Simulation summary

r2SCAN meta-GGA run on Ir5Tb2P2 (P4/mmm, No. 123) finished: G = 118 GPa, tensile modulus = 296 GPa
r2SCAN meta-GGA run on Tc2Co3Ga (Cmmm) finished: highest magnetic moment on any atom = 1.82 Bohr magnetons, magnetization = 1.13 T, abs((N_↑ − N_↓)/(N_↑ + N_↓)) at EF = 19 %, energy of the lowest non-ferromagnetic order relative to the ferromagnetic state = 28 meV per magnetic atom
r2SCAN meta-GGA run on D022 Al3Hf (I4/mmm, No. 139) finished: bulk elastic modulus = 114 GPa
r2SCAN meta-GGA run on Ta16HfAl7O48 (Fmmm, No. 69) finished: cell volume per atom = 11 A^3/atom
r2SCAN meta-GGA run on InSc2N (Cmcm, No. 63) finished: cell volume per atom = 17 A^3/atom
r2SCAN+rVV10 run on Bi2SnS4 (R-3m) finished: G = 23 GPa, tensile modulus = 58 GPa
r2SCAN meta-GGA run on LiCo3O6 (C2/m) finished: highest magnetic moment on any atom = 0.78 Bohr magnetons, magnetization = 0.00 T, energy of the lowest non-ferromagnetic order relative to the ferromagnetic state = -8 meV per magnetic atom
the study of adsorption in BEEF-vdW (on RPBE's structures) run on B20 PtAl (P213), (100) surface finished: BEEF-vdW ensemble uncertainty in the H adsorption energy = 0.11 eV, BEEF-vdW ensemble spread in ΔE_ads(CO) = 0.16 eV, BEEF-vdW ensemble spread of the difference between the H* and CO* binding energies = 0.13 eV
r2SCANh run on In3ScS6 (R3, No. 146) finished: cell volume per atom = 22 A^3/atom
r2SCAN+rVV10 run on PdLi2Sb (221) surface (Fm-3m, No. 225) finished: γ_surf = 0.7 J/m²
r2SCAN meta-GGA run on Cu7PS6 (P213) finished: cell volume per atom = 16 A^3/atom
r2SCAN+rVV10 run on Ag3Sr4Li (Pmm2, No. 25) finished: particle elongation (Gibbs–Wulff construction) = 1.08, flatness of the Wulff polyhedron = 1.149, relative area of the most exposed facet family in the Wulff construction = 35 %, Wulff-averaged surface energy = 0.58 J/m², formation energy of a 5-nanometer particle = -0.038 eV per atom, Wulff shape sphericity Ψ = 0.93
r2SCAN meta-GGA run on Ag2GeS3 (P2_1/c, No. 14) finished: G = 13 GPa, tensile modulus = 35 GPa
r2SCAN meta-GGA run on CaScNi (Cmcm) finished: heat of formation = -0.2 eV per atom
r2SCAN meta-GGA run on SnCa2O4 (Pbam, No. 55), Ca_i defect finished: single-Ca insertion potential = -0.59 V, V(host + one Ca atom) − V(host) = 23.1 Å3, change in total magnetic moment of the cell on adding one Ca atom = 0.00 Bohr magnetons
r2SCAN meta-GGA run on AlNi4 (001) surface (I4/m, No. 87) finished: γ_surf = 2.5 J/m²
r2SCAN meta-GGA run on Nd3Ru2B2N3 (I4/mmm), (001) surface finished: γ_surf = 1.1 J/m²
r2SCAN meta-GGA run on Nb7Rh6 (R-3m), (11-23) surface finished: γ_surf = 2.5 J/m²
a learned potential, quasi-harmonic to first order, on a structure that the potential relaxed and DFT didn't run on Sc2WC2 (C2/c) finished: direction-averaged linear CTE at 300 K (MLIP) = 5.8 ×10⁻⁶ K⁻¹, mean αL (ML potential, 300–1000 K) = 7.0 ×10⁻⁶ K⁻¹, average Grüneisen parameter at 300 K from a machine-learning potential = 1.18, thermal pressure coefficient αK_T at 300 K (MLIP) = 2.71 MPa/K
DFT (PBEsol) run on La3ZrO (Pm-3m), (211) surface finished: γ_surf = 1.2 J/m²
r2SCAN meta-GGA run on Pd4Ca3P4 (Pmmm, No. 47) finished: G = 48 GPa, tensile modulus = 124 GPa
HSE06 hybrid DFT run on CaGeF6 (Fm-3m, No. 225) finished: computed Eg (direct) = 8.87 eV, computed electronic band gap Eg with SOC included = 8.86 eV
r2SCAN meta-GGA run on Ag2Cu3 (P4/m, No. 83) finished: G = 35 GPa, tensile modulus = 97 GPa
DFT (PBEsol) run on alpha-PbO2-type GeO2 (Pbcn, No. 60) finished: heat of formation = -1.7 eV per atom [measured: GeO2 (hexagonal, P3121): formation enthalpy = -1.917 eV/atom]